First-principles data

Q: What does HSE06 on r2SCAN geometries give for a Ga atom (bonded to 4 O; 3.30 Å from the defect) at an O vacancy (charge +2; the missing O was bonded to 1 In, 1 Ga and 1 Zn; nearest metals Zn at 2.3 Å, In at 3.3 Å, Ga at 3.3 Å and In at 3.6 Å) in reduced-density amorphous InGaZnO4 (ρ = 4.75 g cm⁻³) (remark: such values missed their lab check; a learned potential made the glass; the sign means little, as η is near 1)?
A: The C_Q (e²qQ/h) of ⁷¹Ga is 34.5 MHz.